First-principles data

Formula; Space group; Functional; Magnetic moment [Bohr magnetons per atom]
orthorhombic CsFeO2; #62; HSE06; 0.0